formula	symmetry	system	theory	remark	result
monoclinic ZrO2	P21/c	Cr on Zr's site, charge +1, spin 1/2, about C1 symmetry, nucleus: O with 1 Cr at 2.04 Å and 3 Zr at 2.19 to 2.34 Å, 2.04 Å from the atom with the most spin	r2SCAN on HSE06 geometries	in a test radical the isotropic part was over 25% off the all-electron value	isotropic ¹⁷O hyperfine constant A_iso -1.20 MHz; anisotropic part b of the ¹⁷O hyperfine interaction (A∥ = a_iso + 2b) 3.40 MHz
hexagonal lanthanum(III) oxide	P-3m1	substitutional antimony on the lanthanum site (Sb_La), charge +1, spin 1/2, about C3v symmetry, nucleus: O with 1 Sb at 1.99 Å and 3 La at 2.44 to 2.45 Å, 1.99 Å from the atom with the most spin	HSE06	this charge is never the stable one	¹⁷O A-tensor eigenvalue of smallest magnitude 4.93 MHz; ¹⁷O principal hyperfine coupling constant (middle by magnitude) 4.93 MHz; largest-magnitude principal value of the ¹⁷O hyperfine tensor 5.66 MHz; core contribution to the ¹⁷O Fermi contact term -0.98 MHz
peroxyacetic acid/HF oxidation of the Ge-Ge bond in GeH(GeH3)(OH)-GeH3, a cluster model of germanium, in water	-	3 additional explicit water molecules, 1 M preassociated etchant, stepwise oxidation	ωB97M-V/SMD//B3LYP-D4	this method missed its lab check; probably too high, as this functional overestimates saddles with a long O-O bond	relative Gibbs energy of transition state 2 (separated reactants = 0), formation of 2 Ge–O bonds, cleavage of Ge–Ge and O–O, 25 °C 110.2 kJ mol⁻¹
titanium silicocarbide	P63/mmc	sodium diffusing by the vacancy mechanism, substituting for Si, as a complex with a vacant Si site	r2SCAN	-	Bader charge on Na at the saddle point 0.67 e; magnetic moment of Na at the transition state 0.1 Bohr magnetons; relaxation volume at the saddle point 10.5 Å³; nearest sodium-titanium distance at the transition state 2.78 Å; nearest sodium-silicon distance at the transition state 2.96 Å; nearest sodium-carbon distance at the transition state 3.58 Å
bare Ta(110)	-	ordered monolayer of the alcohol C10H5F17O (R-OH → RO* + ½ H2, R = 1H,1H,2H,2H-perfluorodecyl), 3.72 molecules per nm², 2 per cell	r2SCAN+rVV10 on rev-vdW-DF2 geometries	this kind of calculation missed its lab check; such changes were mostly too negative	work function change upon coating -0.25 eV
splitting of adsorbed SiBrI3 into adsorbed SiBrI2 and one iodine adatom on the silicon-terminated (210) face of HfSi (axis lengths b < c < a)	-	-	harmonic transition-state theory on r2SCAN+rVV10//rev-vdW-DF2	the same calculation in rev-vdW-DF2 missed its lab check on barriers; it probably has a faster way to split; a reactant or product has no intact minimum	log10 kb (s⁻¹ per site, unit coverages) at 300 °C 9.4
BiSbTe3	P2/m	interstitial arsenic atom (As_i), alloy with ordered site occupancies	r2SCAN+rVV10 with HSE06 band edges	a lower state may be missing; a further charge may be stable; this method missed its lab check	maximum stable charge state, q_max 3 e; minimum stable charge state -1 e
atomic phosphorus occupying a subsurface interstice of the stepped Ru(10-15) facet	-	P areal density 1.0 nm⁻², energetically preferred site between 2.15 and 4.3 Å deep	rev-vdW-DF2	this method missed its lab check on pure metals; metastable, as a structure with a displaced host atom lies over 1 eV lower	P absorption energy E_abs referenced to gas-phase PH3 − 3/2 H2 (negative values are exothermic) 3.33 eV; ΔE relative to on-surface P 6.34 eV